Computed values

ZnMnF6 (P-31c); r2SCAN+U; field gradient Vzz (Zn) -1.39 ×10²¹ V/m²; field gradient's asymmetry (Zn) 0.00; quadrupole coupling size (Zn) 4.11 MHz; highest NQR line (Zn) 1.23 MHz; field gradient Vzz (Mn) -0.24 ×10²¹ V/m²; field gradient's asymmetry (Mn) 0.00